With PBE0-D3(BJ) on r2SCAN+rVV10 geometries, we obtain for the reaction Si-Si + H2 → Si-H + H-Si of one molecule with one Si-Si bond in hydrogenated amorphous silicon, with 10% H (modelled as H12Si108) (at one 2.43 Å bond picked for a low product, with the attacked Si bonded to 4 Si, and the leaving Si to 4 Si at angles of 62°, 91° and 119° to the bond) (remark: barely checked against measurements; a learned potential made the glass; probably about 0.2 eV too low, to judge by coupled cluster on molecules; the highest of 2 saddles; a higher saddle may lie on the way) an Ea (from the molecule's lowest state next to the bond) of 1.09 eV.
Calculations on the reaction Ir(MeCp)(cod)* + O* → Ir(cyclo[C(CH2)CHCHCHCH])(cod)* + OH* on Ir(211) (cod: 1,5-cyclooctadiene) with harmonic transition-state theory on RPBE//rev-vdW-DF2 yield a 200 °C forward rate constant per site at unit coverages, log10(k/s⁻¹) of -6.6, a 300 °C forward rate constant per site at unit coverages, log10(k/s⁻¹) of -3.3, a 400 °C forward rate constant per site at unit coverages, log10(k/s⁻¹) of -0.9 and a log10 of the reverse rate constant in s⁻¹ at 300 °C, per site at unit coverages of -7.4.
With scalar-relativistic r2SCAN, we obtain for an isolated pair of neutral V and Ga atoms (lowest electronic state found, spin-unrestricted) a twice the total spin projection (2S_z) at 0.25 Å of 2, a twice the total spin projection (2S_z) at 0.3 Å of 2, a twice the total spin projection (2S_z) at 0.35 Å of 2, a twice the total spin projection (2S_z) at 0.4 Å of 2, a twice the total spin projection (2S_z) at 0.45 Å of 2 and a twice the total spin projection (2S_z) at 0.5 Å of 2.
Calculations on gaseous GeH3(OtBu) (name: (tert-butoxy)germane) with PBE0-D3(BJ)//ωB97X-D3(BJ) (remark: not checked against measurements; the ion is at best metastable) yield an adiabatic EA of -0.57 eV and a vertical detachment energy of the anion of 1.21 eV.
Calculations on a germanium atom occupying a beryllium lattice site in bromellite (beryllium monoxide) (q = +2, defect density 1×10²⁰ cm⁻³, without phonon-carrier scattering, orientational average) with PBEsol (partly with r2SCAN force constants) + T-matrix and Boltzmann transport (remark: the same calculation in r2SCAN missed its lab check on dopants that give free carriers; the defect's scattering is probably a little low) yield a relative decrease in lattice thermal conductivity κL at 300 K of 57 % and an extra thermal resistivity at T = 300 K of 3.6 m K/kW.
Calculations on *Mo(NH₂)(CO)₂ → *Mo(CO)₂ + *NH₂ on β-Mo₂N(001) (Mo/N-terminated) with rev-vdW-DF2 yield a molybdenum-nitrogen distance in the activated complex (bond being broken) of 3.07 Å, a magnitude of the imaginary frequency at the transition state in the rigid-slab approximation of 190 1/cm, a total net Bader charge of the adsorbed species in the TS geometry of -1.54 e and a change in forward activation energy on including zero-point energy of 0.00 eV.
Calculations on the reaction Mg* + Cl* + HI(g) → MgI* + HCl(g) at a top Mg atom (originally bonded to 5 Cl) on MgCl2(10-14) (1.56 nm² cell) with r2SCAN+rVV10 (remark: not checked against measurements) yield a reaction energy of the ligand uptake step of 0.13 eV.
With r2SCAN+rVV10, we obtain for a fully strained (unrelaxed in-plane) epitaxial Al layer on W(100) an in-plane biaxial strain relative to the film's own bulk fcc (100) (positive = tensile) of 12.1 % and an in-plane misfit strain with respect to bcc (100) of the same atomic volume (positive in tension) of -0.2 %.
Calculations on a single Ru adatom on one pseudomorphic layer of Ni grown on Cu(111) with RPBE (remark: the same calculation in r2SCAN+rVV10 missed its lab check on metal adatoms; the added element's arrangement is assumed) yield an adatom adsorption energy, E_ads = E(slab+atom) − E(slab) − E(atom) of -4.220 eV.
With r2SCAN+rVV10, we obtain for Sr in place of Hf paired with a vacancy of O at the 180° domain wall on (010) in polar orthorhombic (Pca21) HfO2 (with the tetragonal pattern kept and the polar layers in register, charge 0, defect at (0, 0, 0) and (0.25, -0.25, -0.25) of the non-polar parent's cell, 3-fold O site, one defect per 53 Å² of wall, wall moving with oxygen staying in its cation tetrahedron) (remark: not checked against measurements) an Eb of the pristine domain wall (same wall area) of 0.264 eV.
With ωB97M-V/SMD//B3LYP-D4, we obtain for the aqueous cleavage of the Hf-O bond of Hf(OH)3-OZr(OH)3 (a cluster model of doped or mixed HfO2) by HCl (extra explicit H2O: 3, etchant: 1 mol/L, preassociated, pathway: metal binds incoming ligand first) (remark: this method missed its lab check; the metal has fewer neighbors than in many solids, so may react far more easily than its film; the metal may hold too few waters; ωB97M-V's barriers on metals are below measured ones; forms with a further bridge, which can be much lower, were left out) a gas-phase electronic energy term in the Gibbs free energy barrier ΔG‡ at 25 °C of 50.2 kJ/mol, an implicit solvation term in ΔG‡ (25 °C) of 29.1 kJ/mol, a ΔZPE term of the free-energy barrier ΔG‡ at 25 °C of 0.6 kJ/mol, a thermal contribution to the activation enthalpy (excluding zero-point energy) at 25 °C of -4.0 kJ/mol and an entropy correction (-TΔS) to the Gibbs activation energy at 25 °C of 6.1 kJ/mol.
Calculations on a C atom (bonded to 2 H, O and C; C-O 1.44 Å, C-C 1.51 Å; one of 3 alike) of intact adsorbed Si(OEt)4 on clean Si(100)-p(2×2) surface with asymmetric dimers (adsorption density 0.85 nm⁻²) with r2SCAN ΔSCF on r2SCAN+rVV10 geometries (remark: its lab check passed, but had no case like this; at best metastable, as a reacted form is lower) yield a C 1s binding energy (referenced to the vacuum level of the adsorbate-free surface, calibrated to one measured line) of 292.15 eV.
With ωB97M-V//ωB97X-D3(BJ), we obtain for the dissociation of YF⁻ into Y and F⁻ in the gas phase (remark: not checked against measurements; an atom's spin-orbit lowering may be too small; more diffuse functions might bind the anion more) an energy of dissociation at 0 K of 3.66 eV.
Calculations on gaseous SnCl(OEt)⁻ (doublet, anion of: chloro(ethoxo)tin) with ωB97X-D3(BJ) yield a distance between Sn and Cl of 2.516 Å, a distance between Sn and O of 2.053 Å and a Cl–Sn–O valence angle of 95 °.
With PBEsol, we obtain for diffusion of the Si self-interstitial along the coincidence interface of tetragonal WSi2(110) with Ta-terminated WC-type TaN(0001) (4:9 supercell match, relative rotation 0.2°, with the strain (3.1% and 2.3%) applied to TaN) (remark: the same calculation in r2SCAN missed its lab check; an idealized interface) an E_seg relative to the same defect in bulk WSi₂ (negative = bound) of -3.27 eV.
With r2SCAN+rVV10, we obtain for the etch step (*O)3SiF + CH2F2(g) → (*O)2SiF2 + *OCH2F (CH2F2 breaking the Si-O back bond) on amorphous SiO₂ with a surface OH concentration of 4.1 × 10¹⁴ cm⁻² (at the Si atom initially bonded to one F (1.58 Å) and three O (1.60, 1.61, 1.63 Å), 1.63 Å bond cleaved, 1.45 nm² surface cell) (remark: this method missed its lab check on barriers; a lower path may exist; one patch of a glass that a learned potential made; one site of one small amorphous model; the reference surface relaxed to a lower form; the surface is metastable, as it has a lower form) an Ea (from the adsorbed state) of 2.52 eV, a barrier height relative to the separated reactants of 2.10 eV, a reverse activation energy of 3.47 eV and a largest energy rise from any state to a later one on the reaction profile (overall barrier) of 2.52 eV.
With PBEsol on HSE06 geometries, we obtain for tungsten at an interstitial site in α-aluminum(III) oxide (R3̄c) (charge +1, spin 1/2, about Ci symmetry, nucleus: Al with 6 O at 1.83 to 1.98 Å, 3.69 Å from the atom with the most spin, mean of 2 alike) (remark: the sign means little, as η is near 1) an e²qQ/h of ²⁷Al of 2.91 MHz.
With ωB97M-V//ωB97X-D3(BJ), we obtain for the gas-phase dissociative electron attachment e⁻ + BCl(OtBu) → B(OtBu) + Cl⁻ (remark: not checked against measurements) a thermodynamic threshold (T = 0 K) of -0.58 eV.
With r2SCAN+rVV10, we obtain for the polar Pca2₁ phase of Hf₀.₅Zr₀.₅O₂ with 12.5 cat.% Ti (zero external stress, random alloy modelled by one Hf₁₄Zr₁₄Ti₄O₆₄ SQS) an average volume per cation of 32.93 Å3 and an average polar anion displacement relative to the fluorite structure of 0.276 Å.
Calculations on adsorbed Al(CH₃)₃ on Al₃Sc(111) (mixed Al/Sc termination, Cl precoverage 8.6 nm⁻²) (surface cell area 1.16 nm²) with optB88-vdW//rev-vdW-DF2 (remark: the same calculation in rev-vdW-DF2 missed its lab check on clean surfaces; it binds differently on the clean surface) yield a shift in adsorption energy vs. the clean surface (positive if weaker) of 0.43 eV.
With harmonic transition-state theory on optB88-vdW//rev-vdW-DF2, we obtain for the reaction NbCp(CO)3* → NbCp(CO)2* + CO* on Si-terminated NbSi2(10-12) (remark: the same calculation in rev-vdW-DF2 missed its lab check on barriers; the surface itself rearranges; the barrier may be too low, as DFT didn't follow the whole path; the barrier may be far too high, as the path may not begin at the reactant's lowest pose; an earlier saddle may be higher) a log10 of the forward rate constant in s⁻¹ at 200 °C of 8.3, a log10 of the forward rate constant in s⁻¹ at 300 °C of 9.2 and a log10 of the forward rate constant in s⁻¹ at 400 °C of 9.8.
Calculations on the reaction [C4H9S]* + MoO2Cl2 → Cl* + [C4H9S]MoO2Cl* at a full inhibitor layer of butanethiol (bound by BuSH → C4H9S* + ½ H2; 5.7 per nm²) on clean Ru(0001) surface (1.57 nm² supercell) with rev-vdW-DF2//r2SCAN+rVV10 (remark: not checked against measurements; the separated products may be too high) yield a reaction energy including product desorption, relative to the separated reactants of 1.35 eV.
With rev-vdW-DF2 with HSE06 band edges, we obtain for a sodium atom occupying an aluminum lattice site in CuAu-ordered Ga₀.₅Al₀.₅As (P4̄m2) (chemically ordered alloy, elemental reservoirs (Δμi = 0 for all species)) (remark: not checked against measurements) a defect formation energy with EF halfway between the VBM and CBM of 2.44 eV and a most stable charge state with the Fermi level at midgap of -2 e.
Calculations on Te on O's site in beta-Ga2O3 (C2/m) (on the O site with 4 Ga neighbours at a mean 2.01 Å, net spin 0 μB at charge +6 and 1 μB at charge +5, in a metastable form at charge +5) with HSE06 (remark: it has rearranged away from the named sites; the same atoms are lower as another defect; one charge is never the lowest (negative U); an unsure charge correction) yield a trap level Et − Ev (+6/+5) of 1.91 eV and a trap depth Ec − Et (+6/+5) of 2.30 eV.